Computed values

With r2SCAN+SOC, we obtain for Ru2WNbTa2 (space group Cmmm) (under uniaxial strain of +1.5% in the [001] direction) a D(E) averaged from about 0.2 eV below to about 0.2 eV above E_F of 0.619 states/eV per atom.

With rMS-RPBEl, we obtain for In3Rh2 (space group P-3m1) (pressure: 8 GPa) a D(E) averaged from about 0.2 eV below to about 0.2 eV above E_F of 0.611 states/eV per atom.

With HSE06, we obtain for Au5YAs (space group P4/mmm) (constrained to the YPt5As lattice) a D(E) averaged from about 0.2 eV below to about 0.2 eV above E_F of 0.332 states/eV per atom.

Calculations on Nb2TaSiC4 (space group P3m1) with rev-vdW-DF2 yield a D(E) averaged from about 0.2 eV below to about 0.2 eV above E_F of 0.486 states/eV per atom.

With optB88-vdW, we obtain for Pt2ZrSe4Te2 (space group P3m1) a D(E) averaged from about 0.2 eV below to about 0.2 eV above E_F of 0.218 states/eV per atom.

With HSE06, we obtain for Ni2La2SiAs (space group P-6m2) a D(E) averaged from about 0.2 eV below to about 0.2 eV above E_F of 0.324 states/eV per atom.

Calculations on Pt3Pd (space group I4/mmm) (constrained to the PdCu3 lattice) with HSE06 yield a D(E) averaged from about 0.2 eV below to about 0.2 eV above E_F of 0.969 states/eV per atom and a Fermi-surface average of v_F of 4.535 10⁵ m/s.

Calculations on Ti2W5Ta (space group I4/mmm) with r²SCAN yield a D(E) averaged from about 0.2 eV below to about 0.2 eV above E_F of 1.030 states/eV per atom.